r²SCAN ΔSCF on r²SCAN+rVV10 geometries predicts that a C atom (in C2H5Zn; bonded to 3 H and C) of the adsorbed product of the step O-H* + ZnEt2 → O-ZnEt* + C2H6 on dimer-reconstructed Si$_{0.5}$Ge$_{0.5}$(100) bearing OH on Si and H on Ge in all dimers, in an alternating left-right pattern along the row (surface coverage 0.82 nm⁻²) (remark: its lab check passed, but had no case like this; one random arrangement of the alloy; the product may have lower forms) has a BE(C 1s) relative to E$_{vac}$ of the surface prior to adsorption (single-line experimental calibration) of 289.71 eV.
PBEsol ΔSCF on r²SCAN+rVV10 geometries predicts that a C atom (bonded to H, 2 C and Hf; one of 8 alike) of intact adsorbed Hf(MeCp)2Me(OMe) on Ru(0001) with a quarter monolayer of atomic oxygen adsorbed at hcp hollows in a (2×2) arrangement (surface coverage 0.57 nm⁻²) (remark: its lab check passed, but had no case like this; at best metastable, as a reacted form is lower) has a C 1s binding energy (referenced to the Fermi level, calibrated to one measured line) of 284.51 eV.